Calculated properties

BaPbTeSe (R3m) (+1% uniaxial strain along [0001]) was studied in DFT-PBE, where its energy relative to the unstrained cell equals 0.370 meV/atom and its uniaxial stress, positive in tension equals 0.344 GPa. W3Ge2Si4 (Fmm2) (+0.8% equibiaxial strain in (010)) was studied in DFT-PBEsol, where its energy relative to the unstrained cell equals 2.950 meV/atom and its mean in-plane stress, positive in tension equals 4.219 GPa. Within DFT-PBEsol, AlAgSeS (I2_12_12_1) (-3% biaxial (001) strain at constant perpendicular cell length) is found to have an energy relative to the unstrained cell of 20.59 meV/atom and a mean in-plane stress, positive in tension of -5.088 GPa. Within MACE-MPA-0 (machine-learned potential), wurtzite aluminum nitride (P6_3mc) (+2% equibiaxial strain in (0001)) is found to have an energy relative to the unstrained cell of 10.84 meV/atom and a mean in-plane stress, positive in tension of 7.918 GPa. Within rigid-ion Morse (force field), MgAl2O4 (R3m) (-1.5% biaxial strain in the (0001) plane, other dimensions held) is found to have an energy relative to the unstrained cell of 6.973 meV/atom and a mean in-plane stress, positive in tension of -8.284 GPa. SnGe (Pmma) (-0.8% axial strain in the [100] direction) was studied in LAK, where its energy relative to the unstrained cell equals 0.507 meV/atom and its uniaxial stress, positive in tension equals -0.654 GPa. Within DFT-PBEsol, ditantalum silicide (Ta2Si) (I4/mcm) (+2% equibiaxial strain in (100)) (remark: doubtful: it includes the strain energy of another functional's geometry) is found to have an energy relative to the unstrained cell of 2.505 meV/atom. Within PET-OMAD-S (machine-learned potential), tetragonal tungsten disilicide (-1.5% axial strain in the [100] direction) is found to have an energy relative to the unstrained cell of 3.254 meV/atom and a uniaxial stress, positive in tension of -5.231 GPa.